Calculated properties

Calculations on CePdSb in P63/mmc with DFT (PBEsol) (remark: doubtful: the average over energy may be far from the value at the Fermi level itself, and can even change the other way) yield a spin polarisation in the vicinity of the Fermi level of 72.54 %.
Calculations on CuNi3 in R-3m with r2SCAN meta-GGA yield a N(E) within ~0.2 eV of EF of 1.068 states/eV per atom, an average vF of 3.058 10⁵ m/s, a spin polarisation in the vicinity of the Fermi level of -71.88 % and a maximum local spin moment of 0.759 Bohr magnetons.
With r2SCAN meta-GGA, we obtain for SrCa2LaIr in P4/mmm a N(E) within ~0.4 eV of EF of 0.684 states/eV per atom.
With HSE06 hybrid DFT, we obtain for the neutral titanium vacancy (VTi) (12-fold site) in Ga2CuTi6 in P-62m (27 atoms/cell) a N(E) within ~0.4 eV of EF of 0.753 states/eV per atom.
With r²SCAN+SOC, we obtain for the (100) facet of Pt2YSi in Pnma (7.3 Å slab) an E_vac − EF of 4.89 eV.
With HSE06 hybrid DFT, we obtain for the (11-20) facet of ScYCS in R3m (3.6 Å slab) a calculated electronic band gap of 2.07 eV.
With HSE06 hybrid DFT, we obtain for bismuth-site tin (SnBi) in BiGaPt5 in P4/mmm (site fraction 1/4) a substitution energy of -1.02 eV.
Calculations on the (001) surface of NaCdAs in Pnma (12.0 Å film) with r2SCAN meta-GGA yield an average nearest-neighbour interatomic distance of 2.773 Å, a slab thickness between the outermost nuclei of 10.90 Å and a separation of the closest pair of atoms of 2.613 Å.
Calculations on W2VTa3 in P4/mmm with DFT (PBEsol) yield a ΔHf of -0.05 eV per atom.
With vdW-DF2, we obtain for the (100) facet of NiCo4 in C2/m (10.6 Å slab) a magnetic moment per atom of 1.46 μ_B/atom.
Calculations on the (110) facet of AgAuScY in F-43m (7.4 Å slab) with DFT (PBEsol) yield a calculated electronic band gap of 0.00 eV.
With r²SCAN+rVV10, we obtain for a 2D sheet of germanium(II) iodide (GeI2) in R-3m (layer count 2) an energy of cleavage of 0.23 J m⁻².
With r2SCAN meta-GGA, we obtain for the neutral aluminum vacancy (VAl) (site 2 of 2) in Al2Ga6NP7 in Cm (48 atoms/cell) an average nearest-neighbor outward relaxation at the defect site of -0.133 Å and a maximum atomic displacement in the host lattice of 0.198 Å.
Calculations on Rh4Ir in I4/m with r²SCAN+D3(BJ)-ATM yield a N(E) within ~0.2 eV of EF of 1.194 states/eV per atom.
With r2SCAN meta-GGA, we obtain for the neutral tin vacancy (VSn) (site 2 of 4) in ordered Sn0.25Ge0.6875Si0.0625 in P3m1 (relative to the pure elements, supercell of 48 atoms) a defect formation energy of -0.21 eV.
With r2SCAN meta-GGA, we obtain for the neutral strontium vacancy (VSr) in Ga4CuIr3Sr2 in P-4m2 (30 atoms/cell) a N(E) within ~0.4 eV of EF of 0.421 states/eV per atom.
Calculations on Hf2Se3 in C2/c with PET-OMat-S (machine-learned potential) (remark: without LO-TO splitting) yield a highest optical phonon frequency at Γ of 221 cm⁻¹.
With DFT (PBEsol), we obtain for the neutral platinum vacancy (VPt) (site 1 of 3) in Pt3PdGe2 in Pmc21 (relative to the pure elements, supercell of 24 atoms) a defect formation energy of 0.75 eV.
Calculations on a slab model of the (100) surface of Ni5Pd4Fe4 (slab thickness of about 9 Å, indexed in the ordered cell, Fe atoms nearest the surface replaced with Mn) with HISS yield a magnetic moment per atom of 1.50 μ_B/atom.
With HSE06 hybrid DFT, we obtain for MoTa2HfC3 in Cm a mean atomic volume of 12.2 Å³/atom.
Calculations on the neutral radium vacancy (VRa) in CaRa2SeO6 in Fm-3m (40 atoms/cell) with r2SCAN meta-GGA yield a net μ_spin per cell of 2 Bohr magnetons and a maximum local spin moment of 0.086 Bohr magnetons.
With r2SCAN meta-GGA, we obtain for Ba2GeTe4 in P21/m a hole effective mass (harmonic mean over directions) of 0.350 mₑ, a Voigt–Reuss–Hill shear modulus of 10.45 GPa, a Young's modulus (Voigt–Reuss–Hill average) of 27.33 GPa, a Poisson's ratio (Voigt–Reuss–Hill average) of 0.307, a longitudinal sound velocity vl (polycrystalline) of 2.679 km/s and a polycrystalline shear wave velocity of 1.413 km/s.
Measurements on WTe2 (1T', 6-layer polytype) find a band gap of 0.06 eV (quantum spin Hall monolayer on bilayer graphene/6H-SiC, scanning tunneling spectroscopy). Calculations on a sheet of WTe2 in P-6m2 (2 layers) with HISS+SOC yield a calculated electronic band gap of 1.07 eV.
With HSEsol, we obtain for oxygen-site fluorine (FO) in Zr3C2O in C2/m (site fraction 1/6) a N(E) within ~0.4 eV of EF of 0.215 states/eV per atom.